Sr5Tl3 [Fmmm], Cd substituting for Tl (10-fold site), 1 in 12 by GGA-PBEsol -> ΔE_sub 0.41 eV